compound	symmetry	system	theory	remark	result
Ru₂Rh	C2/c, no. 15	-1.2% [001] uniaxial strain	PBEsol	-	density of states within about 0.2 eV of the Fermi energy 0.866 states/eV per atom
Zr₂Fe	I4/mcm, no. 140	uniaxial ε_[100] = +1.5%, ε⊥ = 0	SCAN	-	density of states within about 0.2 eV of the Fermi energy 0.877 states/eV per atom
Si₅Ge₃Sn₂	R3m, no. 160	ε_biax = -1.5% in the (0001) plane	r²SCAN+rVV10	-	density of states within about 0.2 eV of the Fermi energy 0.067 states/eV per atom
HfMoN₂	P6̄m2, no. 187	-	PBE	-	density of states within about 0.2 eV of the Fermi energy 0.443 states/eV per atom; Fermi velocity averaged over the Fermi surface 4.558 10⁵ m/s
MnHgS2	P-4m2	-	PBE	not the ground state; doubtful	density of states within about 0.2 eV of the Fermi energy 0.037 states/eV per atom; spin polarisation of the electronic states near the Fermi level 33.45 %
HfZrNbN₃	Imm2, no. 44	ε_biax = +2.25% in the (100) plane	revPBE	-	density of states within about 0.2 eV of the Fermi energy 0.373 states/eV per atom; total energy per atom referenced to zero strain 18.11 meV/atom; avg. in-plane stress (+ = tension) 10.34 GPa
ZrTiPt₂Si₄	Pm, no. 6	-	PBE	-	density of states within about 0.2 eV of the Fermi energy 0.357 states/eV per atom
TiCoNiGa	P4mm, no. 99	fixed TiCoNiAl cell	PBE	-	density of states within about 0.2 eV of the Fermi energy 0.756 states/eV per atom; Fermi velocity averaged over the Fermi surface 2.607 10⁵ m/s; spin polarisation of the electronic states near the Fermi level 6.84 %; maximum atom-resolved spin moment 0.776 μB; unscreened plasma energy averaged over polarisation directions 3.747 eV; Drude plasma frequency for light polarized in the basal plane 4.002 eV
PtCu5	C2/m	-0.5% uniaxial strain along [001]	r²SCAN	-	density of states within about 0.2 eV of the Fermi energy 0.304 states/eV per atom; total energy per atom referenced to zero strain 0.157 meV/atom; uniaxial stress σ (positive in tension) -0.690 GPa
LiAg3	I4/mmm	+1.5% biaxial strain in the (001) plane	revPBE+D3(BJ)	-	density of states within about 0.2 eV of the Fermi energy 0.290 states/eV per atom; Fermi velocity averaged over the Fermi surface 10.86 10⁵ m/s
TiSSe	P-3m1	-	LDA	-	density of states within about 0.2 eV of the Fermi energy 0.289 states/eV per atom
InGa₄As₂Sb₃	R3m, no. 160	-	PBEsol	doubtful	density of states within about 0.2 eV of the Fermi energy 0.026 states/eV per atom